Calculated properties

(100) Th₇N₈ surface (No. 225) | r²SCAN | surface formation energy 0.99 J/m²